At the PBEsol level, Fe11Co (space group P-6m2) shows a N(E) within ~0.4 eV of E_F of 1.328 states/eV per atom, a G_H of 198.2 GPa, a Young's modulus (Voigt–Reuss–Hill average) of 493.6 GPa, a stiffness matrix element C11 of 596.9 GPa, a stiffness matrix element C12 of 198.6 GPa and a stiffness matrix element C13 of 161.8 GPa.

According to r2SCAN, Si substituting for In in MgZr4InC2 (space group P-6m2) (1 in 4) has a cell parameter a of 3.342 Å, a length of lattice vector c of 15.32 Å, an average distance from the dopant site to its 12 nearest neighbors of 3.213 Å and a relative change in volume per atom of -1.425 %.

According to HSE06, CuZn3Ga(100) (space group Cmcm, No. 63) (8.6 Å film) (remark: doubtful) has a N(E) within ~0.2 eV of E_F of 0.279 states/eV per atom.

According to SOGGA, Ta2TiNb3Pt2 (space group C2) has a mean atomic volume of 16.5 Å3/atom.

According to r2SCAN+D3(BJ), a Te-for-I substitution (Te_I) (next to 1 Bi, 4 I, 4 O and 4 Y) in a sheet of YBiO2I2 (1 in 8) (remark: doubtful) has a net μ_spin per cell of 0.333 μ_B and a largest atomic spin magnetic moment of 0.207 μ_B.

According to r2SCAN+D4, SrBiO2Cl(010) (space group P21/m, No. 11) (6.3 Å film) has a CBM depth below vacuum of 1.68 eV.

At the PBEsol level, CsK2CoO2 (space group I4/mmm, No. 139) shows a largest atomic spin magnetic moment of 1.642 μ_B.

At the N12 level, MnIrPtGa (space group I-4m2, No. 119) shows a N(E) within ~0.4 eV of E_F of 0.370 states/eV per atom and a largest atomic spin magnetic moment of 3.400 μ_B.